Simulation summary

a-InGaO (In:Ga = 1:1), O atom (of a hydroxyl; neighbours Ga at 1.87 Å (which has 4 O), Ga at 1.94 Å (5 O); H at 0.997 Å; 1.0 Å from the defect) at an O vacancy holding two H (charge +2; as one H on metal and a hydroxyl; the missing O was bonded to 3 Ga; nearest metals Ga at 1.9 Å, Ga at 2.0 Å, Ga at 2.4 Å, In at 3.3 Å and Ga at 3.3 Å) | LAK ΔSCF on r2SCAN geometries (remark: a learned potential made the glass; without the cell's charged background, about 0.2 eV higher per unit of positive charge) | core-level O 1s binding-energy shift (relative to its element's mean in the defect-free film): 1.80 eV
the reaction AlH3(N(CH3)3)* → AlH3* + N(CH3)3* on Al-terminated Al3Ti(110) precovered with 3.6 N(CH3)2 per nm², 1.4 nm² cell | harmonic transition-state theory on rev-vdW-DF2 (remark: this method missed its lab check on clean surfaces' barriers; getting through the layer probably has a higher barrier; no saddle, as the path falls straight to the products; may be too fast, as any rise to the separated fragments isn't counted) | log10 of the reaction probability per collision from the gas (300 °C, if the layer doesn't block it): -0.4
beta-Ga2O3 (space group C2/m), S on O's site next to S on O's site, charge +1, spin 1/2, on the O site with 3 Ga at a mean 1.91 Å and the O site with 3 Ga at a mean 1.91 Å, about Ci symmetry, nucleus: Ga with 5 O at 1.93 to 2.09 Å and 1 S at 2.36 Å, 2.36 Å from the atom with the most spin, mean of 2 alike | r2SCAN on HSE06 geometries (remark: this charge is never the stable one) | quadrupole coupling eQVzz/h of ⁶⁹Ga: 6.93 MHz | net spin on the atom (in its Voronoi cell): 0.050 electrons
3C-SiC, substitutional platinum impurity at the silicon site, 3C polytype, charge 0, spin 1, about Cs symmetry, nucleus: C with 3 Si at 1.85 to 1.89 Å and 1 Pt at 2.04 Å, 2.04 Å from the atom with the most spin | r2SCAN on HSE06 geometries (remark: the ground state is unsure) | net spin on the atom (in its Voronoi cell): 0.170 electrons
organosilicate glass (SiCOH) with one methyl group to each Si (modelled as Si22C22O33H66), reaction Si-O + H2S → Si-SH + H-O of one molecule with one Si-O bond, at one 1.63 Å bond picked as typical, with the attacked Si bonded to 3 O and 1 C, and the leaving O to 2 Si at an angle of 133° to the bond | PBE0-D3(BJ) on r2SCAN+rVV10 geometries (remark: the glass is a bond-switching model) | computed gap of the cell at Γ (before the molecule comes): 7.60 eV | computed gap of the cell at Γ (with the molecule beside it, before it reacts): 6.49 eV | computed gap of the cell at Γ (at the transition state): 6.23 eV | computed gap of the cell at Γ (in the product): 6.99 eV
Cp2WH2 + O2 thermal ALD process for W on W(110), doses: 10 Pa for 2 s then 100 Pa for 10 s, with 5 s purges | a mean-field microkinetic model on RPBE//rev-vdW-DF2 (worse than guessing on published processes) (remark: this model missed its lab check; the growth of metal is probably false, as such processes give oxides; the precursor already loosens a ligand as it lands; the model has no sink for the precursor's carbon, so any that stays limits growth; no sign that the precursor is stable; saturation is unsure, as dense layers rebuild the surface) | highest temperature of the ALD window (scanned from 50 to 400 °C): 400 °C
structurally amorphous Ru54Al36O10, melt-quenched | DFT-PBEsol (remark: its elements have begun to separate, so it may depend on the cell's size; a learned potential made the glass) | shortest distance from O to the nearest O: 2.31 Å | shortest distance from O to the nearest Al: 1.72 Å | shortest distance from O to the nearest Ru: 2.16 Å | shortest distance from Al to the nearest Al: 2.51 Å | shortest distance from Al to the nearest Ru: 2.35 Å | shortest distance from Ru to the nearest Ru: 2.32 Å
nitrogen vacancy near the HfO2/GaN(0001) interface, 1.5 Å into the GaN from interface 1, the Ga face, (0001), of GaN against HfO2, at a site bonded to 4 Ga | DFT-HSE06 (remark: one site in one model; one charge is only metastable; the defect moves or rebonds away from this site; includes a wider rearrangement of the stack; this method missed its lab check; includes rebonding) | vertical level above valence band of GaN (charge 0 to +1): 1.77 eV | relaxation energy after the vertical transition (charge 0 to +1): 2.94 eV | mass-weighted displacement ΔQ between the charge states (+1/0): 23.3 amu^½ Å
Rh diffusing along the (10-11)[1-210] STGB of hcp Ru | DFT-r2SCAN (remark: this method missed its lab check) | segregation energy from its most stable site in bulk Ru (negative if bound): -0.03 eV
a-In–Ga–Zn–O with cation ratio In:Ga:Zn = 4:2:3, O atom (neighbours In at 2.08 Å (which has 5 O), Zn at 2.17 Å (4 O), In at 2.17 Å (5 O), In at 2.23 Å (6 O); 2.51 Å from the defect) at an O vacancy (charge 0; the missing O was bonded to 1 In, 1 Ga and 2 Zn; nearest metals Ga at 1.5 Å, Zn at 1.7 Å, Zn at 2.1 Å, In at 2.4 Å and Zn at 3.4 Å) | LAK ΔSCF on r2SCAN geometries (remark: not checked against measurements; a learned potential made the glass) | core-level O 1s binding-energy shift (relative to its element's mean in the defect-free film): 0.01 eV
reaction CHCHO* + O* → CHCO* + OH* on the Ir(100) surface | rev-vdW-DF2 (remark: not checked against measurements) | reaction energy (each species adsorbed separately): -0.23 eV
[Rh(C3H4N2)(H2O)5]³⁺ in aqueous solution, octahedral, singlet, ligand bound by 1 ring N, protonated at ring N; ligand, in any protonation state: imidazole | ωB97M-V/SMD//B3LYP-D4 with no outer waters | HOMO energy: -9.703 eV | LUMO energy (may be a diffuse state): -0.674 eV | continuum solvation energy: -1826.8 kJ/mol | dipole moment (about the center of mass): 9.42 D
gas-phase dissociative ionization e⁻ + Ti(NHMe)(NMe2)3 → Ti(NHMe)(NMe2)2⁺ + NMe2 + 2 e⁻ | B2GP-PLYP-D3(BJ)//ωB97X-D3(BJ) (remark: not checked against measurements) | thermochemical threshold energy at 0 K: 9.00 eV
gaseous VCl3(OtBu)⁻, triplet, anion of: (tert-butoxo)trichlorovanadium | ωB97X-D3(BJ) | V-Cl distance (center to ligand): 2.269 Å | V-O distance: 1.802 Å | smallest Cl-V-Cl angle: 108 degrees | largest Cl-V-Cl angle: 110 degrees | smallest Cl-V-O angle: 108 degrees | largest Cl-V-O angle: 113 degrees
reaction SiH2Cl2* → SiHCl2* + H* on Si-terminated C54-TiSi2(111) precovered with 3.9 (Cp) per nm², 1.82 nm² cell | RPBE//rev-vdW-DF2 (remark: the layer has a lower arrangement that the search missed; the barrier may be too high, as the path starts above the reactants' lowest state; the surface itself rearranges; the layer rearranges into a higher form than its reference, and a lower one may exist; the saddle is mainly another motion than the bond's breaking) | energy of the transition state relative to the gas-phase reactant: 2.03 eV
wurtzite GaN (space group P63mc), B on Ga's site next to Li on Ga's site, charge -1, C1 symmetry, local vibrational mode: the 8th highest of 9, in a phonon gap | DFT-r2SCAN (remark: its lab check passed, but had no case like this) | isotope shift of the harmonic wavenumber (⁶Li in place of ⁷Li at the defect's Li): 7.3 cm-1
thermal ALD of Pt on Pt(111) using Pt(CH3)2(COD) followed by H2O, doses: 10 Pa for 2 s then 100 Pa for 10 s, with 5 s purges, cod: 1,5-cyclooctadiene | a mean-field microkinetic model on optB88-vdW//rev-vdW-DF2 (worse than guessing on published processes) (remark: this model missed its lab check; the precursor already loosens a ligand as it lands; the model has no sink for the precursor's carbon, so any that stays limits growth; self-limited growth, with solid C favoured) | net Pt growth per cycle (400 °C): 0.72 atoms/nm²
P-4m2 GaAlAs2 with 6.8×10²⁰ Si atoms/cm³ occupying 3.12% of the As positions, ordered alloy, periodic array of neutral dopants, at the undoped r2SCAN lattice, no spin-orbit coupling | LAK on r2SCAN geometries (remark: not checked against measurements) | Fermi level below the valence band edge (undoped host with as many holes in rigid bands): 0.185 eV | density of states at the Fermi level (undoped host with as many holes in rigid bands): 5.9e+21 per eV per cm³
cubic MgZn3Se4 (space group P-43m, no. 215), carbon interstitial, an ordered alloy | DD-RSH-CAM (remark: a lower state may be missing; a charge may not be stable; this method missed its lab check) | transition level above valence band (-1/-2): 3.18 eV | transition level below conduction band (-1/-2): 0.19 eV
bare p(2x2) Si(100) slab with buckled Si–Si dimers, band of the bend of CH bonded to two C and Hf (mixed with the skeletal bend at CH bonded to two C and Hf; the 6th highest in wavenumber of 6 such; 4 modes per cell) at the reacting site after the step HfCp(NMe2)3 → Hf(C5H5)(NMe2)2* + NMe2*, 1.2 nm² cell | DFT-PBEsol (remark: not checked against measurements; the product may have lower forms) | infrared intensity (per cell, field normal to the surface): 8.2 km/mol
amorphous InGaZnO4 of low density (5.53 g/cm³), O atom (bonded to 2 In, 1 Ga and 1 Zn; 3.23 Å from the defect) at an O vacancy with one H 4.3 Å away (charge +1; as H on metal; the missing O was bonded to 3 Ga and 1 Zn; the metals nearest to the vacant site are Ga at 2.1 Å, Zn at 2.2 Å, Ga at 2.4 Å, Ga at 2.5 Å and Ga at 3.1 Å) | DFT-r2SCAN (remark: not checked against measurements; a learned potential made the glass; the structure isn't a minimum in HSE06; without the cell's charged background, about 0.2 eV higher per unit of positive charge; with the core hole its sign may differ) | initial-state O 1s binding-energy shift (relative to its element's mean in the defect-free film): 0.44 eV | initial-state O 1s binding-energy shift (relative to the same atom without the defect): 0.26 eV
a-In–Ga–Zn–O with cation ratio In:Ga:Zn = 2:3:1, O atom (bonded to 1 In and 2 Ga; to 1 In, 2 Ga and 1 Zn without the defect; 3.19 Å from the defect) at interstitial H (charge +1; as a hydroxyl; nearest metals Ga at 2.3 Å, In at 2.6 Å, In at 2.7 Å, In at 2.9 Å and In at 2.9 Å) | LAK on r2SCAN geometries (remark: such values missed their lab check; a learned potential made the glass) | quadrupole coupling C_Q of ¹⁷O: 4.71 MHz
gaseous GeF(OH)3, name: fluorotrihydroxygermane | binary-encounter-Bethe (BEB) theory on G0W0 levels//ωB97X-D3(BJ) (remark: not checked against measurements) | total electron-impact ionization cross section at 200 eV: 8.31 Å² | total electron-impact ionization cross section at 500 eV: 5.24 Å² | total electron-impact ionization cross section at 1000 eV: 3.27 Å²
Cl-substituted TiO2-terminated tetragonal SrTiO3(001), initially bare, with 5.0 O per nm² each swapped for 2 Cl, 1.21 nm² cell | HSE06//r2SCAN+rVV10 (remark: a rebuilt layer, which a real surface needn't reach) | shift of the vacuum level from the unmodified surface (against the potential deep in the slab): 0.92 eV